Simulation summary

Within HSE06, the (001) surface of MgGeSb2 (I-42d) (ending in half a plane of Sb over MgGe, from the bulk band edges) is found to have an ionization energy of 5.01 eV.